Task: estimate the DD-PBE0 on HSE06 geometries result for the Li–Al complex (Li_{i}–Al_{Si}) in α-quartz O2Si (space group P3221) (charge -1, spin 1/2, about C1 symmetry, nucleus: O with 2 Si at 1.66 to 1.73 Å and 1 Li at 1.83 Å, 1.73 Å from the atom with the most spin) (remark: this charge is never the stable one).
Answer: isotropic ¹⁷O hyperfine constant A_iso -166 MHz, anisotropic part b of the ¹⁷O hyperfine interaction (A∥ = a_iso + 2b) -30.4 MHz and Voronoi spin population of the atom 0.179 electrons

Q: What does RPBE//rev-vdW-DF2 give for Rh(CH2CHCH2)(CO)2 adsorbed on the Rh-precovered (15.8 nm⁻²), Al/Rh-terminated (110) surface of RhAl (periodic surface cell of 1.01 square nanometres) (remark: the same calculation in rev-vdW-DF2 missed its lab check on clean surfaces; it may split as it lands)?
A: The E_ads (negative if bound) is -1.95 eV and the change in E_ads with respect to the pristine surface (positive = less strongly bound) is -0.48 eV.

Task: estimate the DFT-HSE06 result for the Ga–C complex (Ga_{Al}–C_{Al}) in alpha-Al2O3 (charge +3, spin 1, about C1 symmetry, nucleus: O with 4 Al at 1.87 to 2.07 Å, 2.44 Å from the atom with the most spin).
Answer: principal component of A(¹⁷O) with the smallest absolute value 2.57 MHz, principal component of A(¹⁷O) with the second-largest magnitude 2.61 MHz, ¹⁷O HFC principal value Aii (greatest in magnitude) -39.7 MHz and core spin-polarisation contribution to A_iso(¹⁷O) 11.7 MHz

Task: estimate the r2SCAN+rVV10 result for zinc blende ZnO with La on 12.5% of the cation sites and compensating vacancies on 6.25% of the cation sites (stress-free, one quasi-random Zn39La6O48 cell) (remark: not checked against measurements).
Answer: ΔE relative to wurtzite 19.0 meV per formula unit

Q: What does DFT-r2SCAN give for an In atom (bonded to 5 O; 2.55 Å from the defect) at interstitial H (charge +1; as a hydroxyl; nearest metals Zn at 2.5 Å, In at 2.6 Å, In at 2.6 Å, Zn at 2.7 Å and In at 2.8 Å) in amorphous indium zinc oxide with an atomic In:Zn ratio of 2:1 (remark: not checked against measurements; a learned potential made the glass; without the cell's charged background, about 0.2 eV higher per unit of positive charge; with the core hole its sign may differ)?
A: The initial-state ΔBE(In 1s) vs. the In mean in the defect-free film is 0.10 eV and the initial-state In 1s core-level binding energy shift relative to the same atom in the defect-free structure is 0.07 eV.

Task: estimate the PBEsol on HSE06 geometries result for the C–C complex (C_{N}–C_{N}) in AlN (charge +3, spin 1/2, about Cs symmetry, nucleus: Al with 4 N at 1.87 to 1.91 Å, 3.8 Å from the atom with the most spin, mean of 2 alike).
Answer: ²⁷Al CQ -3.00 MHz and Voronoi spin population of the atom 0.002 electrons

Task: estimate the harmonic transition-state theory on RPBE//rev-vdW-DF2 result for the reaction MoH2Cp2* + H* → MoHCp2* + H2* on Mo/N-terminated β-Mo2N(001) (remark: an adsorbate's ring lies on the surface, and has nearly left its metal; only an estimate, as no saddle converged).
Answer: log10 of the forward rate constant in s⁻¹ at 200 °C, per site at unit coverages -11.6, log10 of the forward rate constant in s⁻¹ at 300 °C, per site at unit coverages -7.3, log10 of the forward rate constant in s⁻¹ at 400 °C, per site at unit coverages -4.2 and log10(k_rev/s⁻¹) at 300 °C, per site at unit coverages -1.9

Q: What does DD-RSH-CAM + a hydrogenic model with r2SCAN's band mass give for H on O's site in alpha-SnO (space group P4/nmm) (remark: an unsure finite-size correction; the host's gap may be too wide; this method missed its lab check)?
A: The (+/0) thermodynamic transition level above the valence band edge is 0.55 eV.

Task: estimate the r2SCAN+rVV10//rev-vdW-DF2 result for Ta(CH3)3(NH)Cl2 adsorbed on (10-11)-oriented ε-TaN terminated by nitrogen atoms (remark: the same calculation in rev-vdW-DF2 missed its lab check; some starts fell apart, so it may be short-lived).
Answer: formation energy relative to Ta(s), CH4(g), HCl(g), NH3(g) and H2(g) -3.61 eV

Task: estimate the rev-vdW-DF2//r2SCAN+rVV10 result for the reaction InCH3(g) → InCH3* (adsorption of a growth species) on clean germanium (001) surface with a 2×1 reconstruction (2.56 nm² simulation cell) (remark: not checked against measurements).
Answer: ΔE_ads (negative when energetically favorable) -1.68 eV

Task: estimate the rev-vdW-DF2//r2SCAN+rVV10 result for the reaction H2O(g) → O(surface) + H2(g) on initially bare Si-Co-Si-trilayer-terminated CoSi2(111) after adsorption of 12.8 O per nm² (in-plane supercell area: 1.10 nm2) (remark: not checked against measurements; a rebuilt layer, which a real surface needn't reach).
Answer: average reaction energy from zero to this coverage -1.51 eV

Task: estimate the DFT-r2SCAN result for a Zn atom (bonded to 4 O; 2.78 Å from the defect) at an O vacancy (charge +2; the missing O was bonded to 1 In and 3 Zn; nearest metals Zn at 2.1 Å, Zn at 2.1 Å, In at 2.5 Å, Zn at 2.8 Å and In at 3.3 Å) in amorphous In-Zn oxide (In:Zn = 1:3) (remark: not checked against measurements; a learned potential made the glass; without the cell's charged background, about 0.2 eV higher per unit of positive charge; with the core hole its sign may differ).
Answer: initial-state ΔBE(Zn 1s) vs. the Zn mean in the defect-free film 0.59 eV and initial-state Zn 1s core-level binding energy shift relative to the same atom in the defect-free structure 0.48 eV

Task: estimate the r2SCAN ΔSCF on HSE06 geometries result for an O atom (bonded to 2 Si at 1.64 to 1.65 Å with an angle of 133°; 1.5 Å from the defect's centre; 0.9 Å into the amorphous SiO2 from the interface at the Si face (0001) of 4H-SiC) at an O vacancy with added H (charge -1; 1.6 Å into the amorphous SiO2 from the interface at the Si face (0001) of 4H-SiC) in a stack of nitrided SiO2/4H-SiC (polar faces) (remark: atoms' shifts narrowly missed their lab check; one small model of the interface; a lower structure may be missing).
Answer: O 1s CLS vs. the same atom with the defect absent -0.65 eV

Task: estimate the r2SCAN+rVV10 result for R-type (parallel) bilayer GaSe sliding from the AbbA BccB state to the AbbA CaaC state (biaxial strain of +2%, stacking sequence read from the bottom up, capital letters denote anions) (remark: not checked against measurements).
Answer: cell parameter a (kept at the isolated-layer value, including the applied strain) 3.826 angstrom, Δ(V_vac,top − V_vac,bottom) 30.3 mV, switchable 2D polarisation (half the magnitude of the change in vertical dipole per unit area) 0.134 pC/m, interlayer binding energy Eb 14.61 meV Å⁻², sliding activation barrier Ea 15.60 meV per unit cell and sliding energy barrier per unit area 1.231 meV Å⁻²

Task: estimate the RPBE on rescaled r2SCAN geometries result for the W-C pair (W on Mo's site and interstitial C) in Mo (space group Im-3m) (108-site supercell, 1.96 Å apart, sharing 4 host neighbours, C beside 5 Mo) (remark: not checked against measurements).
Answer: E_bind (> 0 attractive, < 0 repulsive) -0.079 eV

Q: What does DFT-HSE06 give for Mg on Al's site next to N on O's site in rhombohedral LaAlO3 (space group R-3c) (in its lowest form at each charge) (remark: rough, as the host's stress is far from linear; the supercell may bias an open shell's anisotropy; not checked against measurements)?
A: The CTL (+3/+2) referenced to the valence band edge, cell volume changed hydrostatically by -1.5% is 1.237 eV, the CTL (+3/+2) referenced to the valence band edge, cell volume changed hydrostatically by +1.5% is 1.251 eV, the ε(+3/+2) − E_VBM at +2% biaxial (001) strain is 0.905 eV, the (+3/+2) charge transition level above the VBM at -1% strain under uniaxial stress along [100], most favorable defect orientation is 1.344 eV and the (+3/+2) charge transition level above the VBM at +1% strain under uniaxial stress along [100], most favorable defect orientation is 1.246 eV.

Task: estimate the r2SCAN+rVV10//rev-vdW-DF2 result for the reaction PtF* + H* → Pt* + HF* on Pt(111) (remark: this method puts whole depositions too far uphill).
Answer: reaction energy for separately adsorbed reactants and products 0.52 eV

Q: What does DFT-r2SCAN give for the Nb–La complex (Nb_{Hf}–La_{Hf}) in monoclinic HfO2 (space group P21/c) (lowest-energy configuration for each charge state) (remark: the supercell may bias an open shell's anisotropy; not checked against measurements)?
A: The biaxial strain coefficient of the formation energy ((001) plane, tensile strain positive) in charge state -1, Fermi energy at the valence-band maximum is -266 meV/% and the formation energy strain slope, uniaxial tension ∥ [100], q = -1, EF − E_VBM = 0 is -117 meV/%.

Task: estimate the r2SCAN + T-matrix result for substitutional Sn on the C site (Sn_{C}) in 4H-CSi (4H, C(h) site, q = +2) (remark: not checked against measurements; the defect's scattering is probably a little low; a charged defect's resonance can depend on the cell's size; rough, as its electronic state depends on the k-points).
Answer: lowest resonant phonon-scattering frequency, sharp or broad, from the scattering phase shifts 2.9 THz

Task: estimate the DFT-r2SCAN result for O_{i} migration in N5Ta4 (space group I4/m) (highest-energy transition state of 3D migration, O with 3 Ta and 4 N neighbors, host N off-site).
Answer: closest O-Ta contact 1.90 angstrom, closest O-N contact 2.22 angstrom, off-center displacement of O from the vacancy at the nearest ideal N site 1.36 angstrom and jump length of O 1.95 angstrom

Task: estimate the PBEsol at r2SCAN's lattice result for the vacancy–N complex (V_{O}–N_{O}) in cubic O3Y2 (charge +1, C1 symmetry, local vibrational mode: the only one, mainly a stretch of Y-N) (remark: its lab check passed, but had no case like this).
Answer: harmonic vibrational frequency 647 cm^-1

Q: What does DFT-r2SCAN give for the F–F complex (F_{i}–F_{i}) in CaF2 (space group Fm-3m) (lowest-energy configuration for each charge state) (remark: the spin is unsure; the supercell may bias an open shell's anisotropy; not checked against measurements)?
A: The lowest eigenvalue of the elastic dipole tensor in charge state +1, with the Fermi level at the VBM (positive for lattice expansion) is 8.4 eV, the intermediate principal value of the elastic dipole tensor (positive = expansive) for charge state +1, Fermi level at the VBM is 10.7 eV and the largest principal elastic dipole component, q = +1, Fermi level referenced to and set at the VBM (positive sign for lattice dilation) is 11.1 eV.

Q: What does LAK on r2SCAN geometries give for an O atom (bonded to 4 Zn; 3.00 Å from the defect) at interstitial H (charge -1; as a hydroxyl; nearest metals Zn at 2.2 Å, Zn at 2.4 Å, Zn at 2.4 Å, Zn at 2.5 Å and Zn at 2.6 Å) in amorphous gallium zinc oxide with an atomic Ga:Zn ratio of 1:2 (remark: such values missed their lab check; a learned potential made the glass; metals trap two of the electrons, and in HSE06 such forms are almost never as stable as charge +1; includes a lasting rearrangement of the glass)?
A: The ¹⁷O quadrupolar coupling constant C_Q is -1.73 MHz.

Task: estimate the HSE06-D3(BJ)//r2SCAN+rVV10 result for the etch step (*Si)GeCl3 + H(g) → *Si• + GeHCl3(g) (H• breaking the last Ge-Si back bond, from the Ge side; once the site has reacted with 2 Cl2) on Si0.5Ge0.5(100)-2×1 capped with one Cl per dimer atom (bonded neighbors of one Ge in the initial state: Cl (2.17 Å), Cl (2.17 Å), Cl (2.17 Å), Si (2.52 Å), lateral cell area 1.22 nm²) (remark: not checked against measurements; includes the strain of a crowded layer; one random arrangement of the alloy; other bonds change too).
Answer: E_rxn, isolated reactants to isolated products -2.86 eV